First-principles data

Si0.75Ge0.25(110)/SiO2 heterostructure with the Si0.75Ge0.25 epitaxially strained to Si, model's only Si atom bonded to two Si, one Ge and one H in the Si0.75Ge0.25 in a stack / PBEsol on HSE06 geometries (remark: atoms' shifts narrowly missed their lab check; one small model of the interface; the frozen core made Si's shifts 12% too large in test molecules) / initial-state Si 2p binding-energy shift (relative to the mean line inside the Si0.75Ge0.25): -0.56 eV